Q: What does PET-OMat-S (machine-learned potential) give for Hg3S2Se (I-4m2) (in the Cd3S2Se lattice)?
A: The incompressibility is 54 GPa.